Formula  Space group  System  Method  Result
monoclinic Mg₈Pd₂Pt  C2/m  -  r²SCAN  hyperbolic window width 0.00 eV; mean imaginary dielectric constant ε₂ due to interband transitions at wavelengths of 800 to 2500 nm 41
monoclinic C₂H₄Li₂N₂O₆S  P2₁/c  -  r²SCAN+rVV10  n-type DOS effective mass 4.0 m_e; effective density of states in the conduction band at 300 K 2e+20 cm⁻³; energy difference between the first and second conduction bands 0.00 eV; hole effective mass mp* 13 m_e; hole density-of-states effective mass 14 m_e; effective density of states in the valence band at 300 K 1.3e+21 cm⁻³
tetragonal Cl₂Eu₂O₃Si  I4/m  Eu-151 Mossbauer data  r²SCAN  chemical isomer shift of europium with respect to EuF₃ -14.3 mm/s; nuclear quadrupole coupling constant of europium 22.37 mm/s; electric field gradient Vzz at Eu 17.8 ×10²¹ V/m²; (Vxx − Vyy)/Vzz at the Eu site 0.65
RbLaTeCl2  Cmcm  -  r²SCAN+rVV10  E_above_hull 80 meV atom⁻¹; cohesive energy (E_coh) 4.30 eV per atom; ρ 3.89 g/cm^3; ΔHf (incl. SOC) -2.259 eV per atom
V4O5F7  P1  -  r²SCAN+U  electron band mass 4.00 m_e
orthorhombic LaPtZn₂  Cmcm  -  r²SCAN  modulus of elasticity in shear 23.5 GPa; Young's modulus (Y) 63.8 GPa; negative ratio of transverse to axial strain 0.36; ρ 9.61 g/cm^3; B 64.9 GPa; Ranganathan–Ostoja-Starzewski anisotropy index 4.5
orthorhombic ordered VW₀.₅Mo₁.₅  Cmmm  -  r²SCAN  calculated electronic band gap Eg with SOC included 0.00 eV
cubic IrNi₈S₈  Fm3̄m  -  r²SCAN with spin–orbit coupling  orbital contribution to the Ni magnetic moment with spins oriented along the a axis 0.015 μB; orbital contribution to the Ir magnetic moment with spins oriented along the a axis -0.036 μB